First-principles data

## Bi1 Ga1 O6 S1 (space group #149)
MACE-MPA-0 (machine-learned potential) results
E_form: -1.33 eV/atom

## Ba3 Lu2 S6 (space group #139)
DFT (r2SCAN) results
me*: 0.91 m_e

## Ge1 Si7 (space group #156), -1.5% biaxial strain in (10-10), no Poisson relaxation
hybrid DFT (HSE06) results
computed band gap Eg: 0.76 eV

## C4 Ta2 Ti1 W1 (space group #65)
MACE-MPA-0 (machine-learned potential) results
remark: without LO-TO splitting
highest-frequency Γ mode without LO–TO splitting: 711 1/cm

## Pb1 S1 Te1 (space group #186)
DFT-LDA results
remark: doubtful
near-Fermi-level density of states (DOS, window half-width ≈ 0.2 eV): 0.720 states/eV per atom

## Co3 Ta1 (space group #139)
BEEF-vdW results
E_form: -0.13 eV/atom

## In1 Sn1 (space group #123)
WC results
near-Fermi-level density of states (DOS, window half-width ≈ 0.2 eV): 0.575 states/eV per atom
polarization-averaged intraband plasma energy: 9.526 eV
Drude plasma frequency for light polarized in the basal plane: 9.946 eV
c-axis unscreened plasma energy: 8.625 eV
direction-averaged resistivity scaling figure of merit (ρ0λ): 7.578 10⁻¹⁶ Ω m²
ab-plane ρ × λ: 7.063 10⁻¹⁶ Ω m²

## S1 Te1 Ti1 (space group #164)
hybrid DFT (HSE06) results
near-Fermi-level density of states (DOS, window half-width ≈ 0.2 eV): 0.363 states/eV per atom

## Al1 B6 Hf2 (space group #191)
DFT (r2SCAN) results
phonon-limited basal-plane resistivity at 300 K: 8.244 uOhm cm
phonon-limited resistivity along the c axis at 300 K: 9.382 uOhm cm
λe-ph: 0.302
electron mean free path at 300 K: 18.05 nm

## Al1 F6 Y1 (space group #225)
PET-MAD-S 1.6 (machine-learned potential) results
E_form: -4.14 eV/atom

## Al1 B6 Mg2 (space group #166)
DFT (r2SCAN) results
E_form: -0.17 eV/atom

## Ag1 Ga2 I1 S3 (space group #8)
TASK results
computed band gap Eg: 2.27 eV

## Ag4Au4Se3S (space group Cm)
PET-OMat-S+D3(BJ) (machine-learned potential) results
remark: doubtful: it relaxed to a cell whose proportions differ from the given one's by over 8%
mean atomic volume: 22.9 Å³ per atom

## Ge2 I6 Mg1 (space group #12)
hybrid DFT (HSE06) results
computed band gap Eg: 2.92 eV

## As1 Cd1 Se1 Y1 (space group #160)
hybrid DFT (HSE06) results
E_form: -1.01 eV/atom

## As1 Ga4 Sb3 (space group #8)
hybrid DFT (HSE06) results
mean atomic volume: 27.4 Å³ per atom